Computed values

HSE06 hybrid DFT run on CsPSSe₂ (Immm) finished: formation energy = -0.7 eV per atom
HSE06 hybrid DFT run on nickel chromium sulfide NiCr₂S₄ (Fd3̄m) (remark: doubtful) finished: largest spin moment on one atom = 2.936 μB; vs expt.: NiCr2S4 (monoclinic, C2/m): ordered moment = 2 μB (for Cr, neutron diffraction)
r2SCAN+SOC run on Ba-Ca-Sn compound BaCa₂Sn (Cmcm), (001) surface plane, 18.0-Å-thick slab finished: theoretical band gap = 0.0 eV
DFT (PBEsol) run on zirconium titanium niobium nitride Zr₂Ti₃NbN₆ (P3m1), point defect Bi_{Zr} (site 1 of 2), 1/8 substitution finished: density of states within about 0.4 eV of the Fermi level = 0.388 states/eV per atom
DFT (PBEsol) run on magnesium zirconium antimonide MgZrSb₂ (P3̄m1), point defect Ag_{Mg}, 1/9 substitution finished: substitution energy = 0.9 eV
DFT (PBEsol) run on Sc-Zr-Ni compound Sc₄ZrNi₅ (P4/mmm), (110) surface plane, 4.4-Å-thick slab finished: surface energy = 1.4 J/m²
HSE06 hybrid DFT run on cesium scandium fluoride Cs₃ScF₆ (Fm3̄m) finished: formation energy = -3.4 eV per atom
DFT (PBEsol) run on Zn₇S₅Se₂ (Imm2), neutral point defect V_{Se}, 28-atom cell, μ_i = μ_i(pure element) finished: formation energy = 3.6 eV